crystal	symmetry	method	result	lab value
CaPb3S4	R-3m	DFT (r2SCAN)	mass density 6.34 g/cm^3; atomisation energy per atom 3.89 eV atom⁻¹	-
Ba2HfTe2Se2	Pnma	r²SCAN+rVV10	mass density 5.76 g/cm^3; energy relative to the most stable decomposition products 131 meV/atom; atomisation energy per atom 4.84 eV atom⁻¹	-
Ba2Sr3Zn7	P-62m	DFT (r2SCAN)	mass density 4.52 g/cm^3; energy relative to the most stable decomposition products 20 meV/atom; atomisation energy per atom 1.85 eV atom⁻¹; N(EF) 0.69 per eV per atom	-
RhO2	P42/mnm	DFT (r2SCAN)	mass density 7.18 g/cm^3; energy relative to the most stable decomposition products -206 meV/atom; atomisation energy per atom 4.66 eV atom⁻¹; N(EF) 0.44 per eV per atom	density 7.2 g/cm³ (tetragonal, 298 K)
Sr3Cu2Sc2O5S2	I4/mmm	DFT (r2SCAN)	mass density 4.83 g/cm^3; energy relative to the most stable decomposition products 46 meV/atom; atomisation energy per atom 5.61 eV atom⁻¹	-
Ag5HgSbO6	P-31c	r²SCAN+rVV10	mass density 8.57 g/cm^3; energy relative to the most stable decomposition products -9 meV/atom; atomisation energy per atom 3.44 eV atom⁻¹; N(EF) 0.03 per eV per atom	-
SrSiN2	P21/c	DFT (r2SCAN)	mass density 4.33 g/cm^3; energy relative to the most stable decomposition products -90 meV/atom; atomisation energy per atom 5.40 eV atom⁻¹	-
ordered Ta0.5Nb0.5	Cmmm	DFT (r2SCAN)	mass density 12.60 g/cm^3; energy relative to the most stable decomposition products 9 meV/atom; atomisation energy per atom 7.19 eV atom⁻¹; N(EF) 1.34 per eV per atom	-
Ge23Si4	Imma	r²SCAN+rVV10	mass density 4.94 g/cm^3; energy relative to the most stable decomposition products 4 meV/atom; atomisation energy per atom 4.17 eV atom⁻¹; N(EF) 0.00 per eV per atom	-
Zr3IrGa5	P-62m	DFT (r2SCAN)	mass density 8.67 g/cm^3; atomisation energy per atom 5.01 eV atom⁻¹; N(EF) 0.327 per eV per atom	-
RbPt3Bi2	I4/mmm	r²SCAN+rVV10	mass density 11.02 g/cm^3; energy relative to the most stable decomposition products 303 meV/atom; atomisation energy per atom 4.03 eV atom⁻¹; N(EF) 0.63 per eV per atom	-
Lu6WO12	R-3	DFT (r2SCAN)	mass density 9.76 g/cm^3; energy relative to the most stable decomposition products -10 meV/atom; atomisation energy per atom 7.18 eV atom⁻¹	-
LaNi2	P6/mmm	DFT (r2SCAN)	mass density 7.41 g/cm^3; atomisation energy per atom 4.68 eV atom⁻¹; N(EF) 0.439 per eV per atom	-
HoBiCd2O6	R3	DFT (r2SCAN)	mass density 8.34 g/cm^3; energy relative to the most stable decomposition products -1 meV/atom	-
AcZnSnH	P3m1	DFT (r2SCAN)	mass density 7.95 g/cm^3; energy relative to the most stable decomposition products -76 meV/atom; atomisation energy per atom 3.34 eV atom⁻¹	-
Hf2SnGeTe6	Cm	r²SCAN+rVV10	mass density 6.95 g/cm^3; atomisation energy per atom 4.23 eV atom⁻¹	-